First-principles data

[r²SCAN] a-InGaZnO4 (cooling rate 3 K/ps), In atom (bonded to 6 O; 3.87 Å from the defect) at interstitial H (charge -1; as a hydroxyl; nearest metals Ga at 2.4 Å, Ga at 2.4 Å, Zn at 2.6 Å, Ga at 3.2 Å and Ga at 3.3 Å) (remark: such values missed their lab check, which had only other elements; a learned potential made the glass; it may ionize in a larger cell; metals trap two of the electrons, and in HSE06 such forms are almost never as stable as charge +1): quadrupole coupling C_Q of ¹¹⁵In = -255 MHz, field-gradient asymmetry η = 0.28
[RPBE on r2SCAN geometries] titanium monosilicide [Pnma], zinc diffusing by the vacancy mechanism, on the Si site, paired with a V_Si, axes b < c < a (remark: not checked against measurements; activation energies built on it missed their lab check): migration barrier (along [100]) = 2.74 eV, upper bound on the migration barrier (in all three dimensions) = 2.86 eV, top of the highest hop in which the guest moves (above the lowest guest-vacancy pair) = 2.60 eV
[r2SCAN+rVV10//rev-vdW-DF2] the reaction Cu(dmap)2* → Cu(CH3N(CH3)CH2C(CH3)O)(dmap)* + H* on Al/Cu-terminated η2-CuAl(001) (axes b < c < a), dmap: 1-dimethylamino-2-propoxide (remark: this method puts whole depositions too far uphill): reaction energy (each species adsorbed separately) = 0.83 eV
[optB88-vdW//rev-vdW-DF2] reaction Ir(CH2CH)(C2H4)(acac)* → Ir(CH2CH)(acac)* + C2H4* on Ir(100), acac: acetylacetonate (remark: the same calculation in rev-vdW-DF2 missed its lab check; DFT didn't follow the whole path): activation barrier from the adsorbed reactant = 0.53 eV
[binary-encounter-Bethe (BEB) theory on G0W0 levels//ωB97X-D3(BJ)] gaseous SiMe2Br, name: bromodimethylsilicon (remark: not checked against measurements): total electron-impact ionization cross section at 10 eV = 0.291 Å², total electron-impact ionization cross section at 12 eV = 0.962 Å², total electron-impact ionization cross section at 15 eV = 2.80 Å², total electron-impact ionization cross section at 20 eV = 6.40 Å², total electron-impact ionization cross section at 30 eV = 11.0 Å², total electron-impact ionization cross section at 50 eV = 14.1 Å²
[ωB97X-D3(BJ)] the gas-phase protolysis SnCl2 + HI → SnClI + HCl: reaction entropy at 298 K and 1 bar = 3.9 J/(mol K), zero-point contribution to the reaction enthalpy = 2.5 kJ/mol
[r²SCAN] amorphous indium-gallium oxide (2:1 In:Ga), O atom (bonded to 2 In and 1 Ga; 3.45 Å from the defect) at an O vacancy (charge +2; the missing O was bonded to 3 In; nearest metals In at 1.8 Å, In at 2.1 Å, In at 2.5 Å, In at 3.3 Å and Ga at 3.3 Å) (remark: not checked against measurements; a learned potential made the glass; includes a lasting rearrangement of the glass; without the cell's charged background, about 0.2 eV higher per unit of positive charge; with the core hole its sign may differ): initial-state O 1s binding-energy shift (relative to its element's mean in the defect-free film) = -0.38 eV, initial-state O 1s binding-energy shift (relative to the same atom without the defect) = -0.10 eV
[DD-r2SCAN] 4H-silicon carbide [P6_3mc], carbon-site sulfur complexed with silicon-site scandium, ground-state configuration in each charge state (remark: not checked against measurements): lowest principal value of the elastic dipole (positive if it expands the crystal) (charge +1, Fermi level at the valence band top) = 10.5 eV, middle principal value of the elastic dipole (positive if it expands the crystal) (charge +1, Fermi level at the valence band top) = 34.6 eV, highest principal value of the elastic dipole (positive if it expands the crystal) (charge +1, Fermi level at the valence band top) = 34.6 eV
[r2SCAN + Kubo-Greenwood on PBEsol geometries] Ta [Im-3m], randomly placed Sn atoms on Ta sites, 3.0 per 100 lattice sites, atoms at rest, averaged over directions: residual resistivity = 20.5 μΩ cm, residual resistivity per defect concentration = 6.8 μΩ cm per % of sites
[rev-vdW-DF2] H2* → 2 H* on CH2CHCH2-precovered Rh(211) (2.8 CH2CHCH2/nm²), periodic surface cell of 1.07 square nanometres (remark: not checked against measurements; an adsorbed state may be short-lived; it may split as it lands): reaction energy (each species adsorbed separately) = -0.55 eV
[RPBE//r2SCAN+rVV10] LiF (100), ligand transfer F* + SiHCl(CH3)2 → Cl* + SiHF(CH3)2, which hands Cl to a top Li atom (originally bonded to 5 F), in-plane supercell area: 1.18 nm2 (remark: not checked against measurements; the product has a lower form): reaction energy (from the separated reactants to the separated products) = 1.20 eV, desorption energy of the gaseous product = 0.13 eV
[HSE] bixbyite scandia, missing scandium atom, Sc site type: 6 × O at mean 2.12 Å, spin polarization 0 μB at q = +1 and 1 μB at q = 0 (remark: the spin is unsure; may be a broken-symmetry spin state; such energies were too low in their lab check): vertical emission energy if radiative (electron capture at charge +1) = 3.52 eV, vertical photoionization energy (hole release from charge +1) = 2.19 eV